Calculated properties

non-crystalline GeS2, reaction Ge-S + H2S → Ge-SH + H-S of one molecule with one Ge-S bond, at one 2.42 Å bond picked for a low product, with the attacked Ge bonded to 2 S, and the leaving S to 2 Ge at an angle of 89° to the bond / PBE0-D3(BJ) on r2SCAN+rVV10 geometries (remark: the same calculation in r2SCAN+rVV10 missed its lab check on reaction energies; a learned potential made the glass; other bonds change too; the search may have missed a lower form) / reaction energy (from the free gas and the empty glass, negative if favourable) -0.29 eV
step Ir(cyclo-CH2CH2CHCHCH2CHCHCH)(MeCp)* → Ir(MeCp)* + cyclo-CH2CH2CHCHCH2CHCHCH* on Ir(100) / rev-vdW-DF2 (remark: this method puts whole depositions too far uphill; an adsorbate's ring lies on the surface, and has nearly left its metal; close to its periodic image, so may depend on the cell's size) / reaction energy (each species adsorbed separately) -0.85 eV
CuCl surface with (110) orientation, ligand transfer Cl* + Hdmae → dmae* + HCl (dmae = 2-dimethylaminoethoxide), which hands dmae to a top Cu atom (originally bonded to 3 Cl), 1.60 nm² cell / r2SCAN+rVV10 (remark: not checked against measurements; the whole slab distorted, so it may not be the real surface) / reaction energy (from the separated reactants to the adsorbed products, before desorption) 0.48 eV / reaction energy (from the separated reactants to the separated products, in the surface's lowest form found) 0.18 eV
reaction H2* → 2 H* on Si-terminated tetragonal WSi2(112) precovered with 12.1 Si per nm², 1.24 nm² cell / RPBE//rev-vdW-DF2 (remark: not checked against measurements; the surface itself rearranges) / reaction energy (each species adsorbed separately) -0.39 eV